compound  symmetry  system  functional  remark  spin polarization near E_F [%]
YbNi4Cd  F-43m  -  OFR2  doubtful  -15.47
(100)-oriented PrCoGe surface  P4/nmm  4.1 Å slab  PBEsol  doubtful: the cells may be in different spin or electronic states, so their differences needn't come from the stated change  94.77